Computed values

[r2SCAN+U] Cr2 Ga1 O6 Sc1 (R3): first moment of the normalized scandium partial phonon density of states = 291 cm-1, first moment of the normalized gallium partial phonon density of states = 226 cm-1, first moment of the normalized chromium partial phonon density of states = 319 cm-1, first moment of the normalized oxygen partial phonon density of states = 473 cm-1